DFT results

According to r2SCAN+SOC, HfPtGa in P6_3/mmc, no. 194 has a heat of formation of -0.93 eV per atom.
At the r²SCAN level, CaPd2AsP3 in Imm2, no. 44 (under biaxial strain of +2.4% in the (001) plane) (remark: without LO-TO splitting) shows a top zone-centre optical mode of 478 cm-1.
At the PET-OMat-S+D3(BJ) (machine-learned potential) level, SiSSe in C2/m (at 1 GPa) shows a lowest q = 0 optical phonon frequency ν_opt (minus sign if imaginary) of 86.59 cm-1.
At the rVV10 level, NaSnCl3 in Cmc21 shows an electron effective mass m* of 0.77 m_e.